Formula; Case; Theory; Remark; Average Bader charge of Ba [e]; Average Bader charge of Hf [e]; Average Bader charge of Zr [e]; Average Bader charge of O [e]
P42/nmc tetragonal Hf0.5Zr0.5O2, Ba on 3.12% of cation sites, compensating O vacancies on 1.56% of O sites; in-plane lattice fixed to the polar phase's (111) plane at 0% biaxial strain, most stable orientation of this phase, one Zr16Hf15BaO63 special quasirandom structure; r2SCAN+rVV10; the tetragonal cell is distorted, and is tetragonal only on average; 1.55; 2.73; 2.70; -1.36